Calculated properties

Formula  Symmetry  Functional  Energy of formation [eV/atom]
TaMoN  P3m1, no. 156  r²SCAN  -0.51
TaW2MoC4  Pmm2  PBEsol  -0.25
VZrC2  P-6m2  PBEsol  -0.32
IrNi  P3̄m1, no. 164  PBEsol  0.10
InAuPtSn  P3m1, no. 156  PBE  -0.38
MoVC₂  R3m, no. 160  r2SCAN+SOC  0.16
Ga₂PSb  R3̄m, no. 166  PBEsol  -0.04
NaNGeO  R3m, no. 160  WC  -0.13